First-principles data

formula & system & functional & remark & nearest-neighbour N_ads–Ir_surf distance [angstrom] & maximum N-H bond length within the adsorbate [angstrom] & N–N bond distance in the adsorbate [angstrom] \\
\hline
N2H4(ad) on an Ir(211) slab preloaded with 1.6 acac ligands per nm² & 1.82 nm² cell, acac: acetylacetonate & rev-vdW-DF2 & the layer rearranges into a higher form than its reference, and a lower one may exist; the layer has a lower arrangement that the search missed; the search may have missed a lower arrangement of the layer & 2.14 & 1.05 & 1.48 \\